Cd3Hg2ZnTe6 (Cm) was studied in MACE-MPA-0 (machine-learned potential), where its formation energy equals -0.38 eV/atom.
Within PBEsol+DMFT, CdCr2VO6 (R3) is found to have a largest screened d-shell local moment in the paramagnetic phase of 2.901 μ_B and a maximum instantaneous local moment of a d shell of 3.050 μ_B.
ordered Ta0.5Nb0.5W (Fm-3m) was studied in vdW-DF2, where its lowest Γ-point phonon frequency excluding acoustic modes (imaginary reported as negative) equals 142.5 cm⁻¹.
Within rMS-RPBEl, Sr3RuFe2O9 (P4/mmm) is found to have a density of states within about 0.4 eV of the Fermi energy of 0.288 states/eV per atom, a spin polarization near E_F of 0.46 % and a maximum atom-resolved spin moment of 3.240 μ_B.
Ca3MnN3 (Cmcm) was studied in AM05 (remark: not the ground state; doubtful: the smearing may have much effect on the result), where its magnetic moment per atom equals 0.26 μ_B/atom.
Within PBEsol+DMFT, Fe2CoNiGe8 (Immm) (-1.6% biaxial strain in the (010) plane) is found to have a largest screened d-shell local moment in the paramagnetic phase of 0.434 μ_B, a maximum instantaneous local moment of a d shell of 1.662 μ_B and a QP mass enhancement of 1.439.
Within PBEsol, Mn4NiCu5 (P3m1) (remark: not the ground state; doubtful) is found to have a density of states within about 0.2 eV of the Fermi energy of 0.911 states/eV per atom, a spin polarization near E_F of 8.07 % and a maximum atom-resolved spin moment of 2.025 μ_B.
Within AM05, Co7Al (Fm-3m) (+0.75% biaxial strain in the (001) plane) is found to have a density of states within about 0.2 eV of the Fermi energy of 1.448 states/eV per atom, a spin polarization near E_F of -49.15 %, a maximum atom-resolved spin moment of 1.347 μ_B, an E_strain of 0.892 meV per atom and a direction-averaged in-plane stress σ_ip (positive for tension) of 1.778 GPa.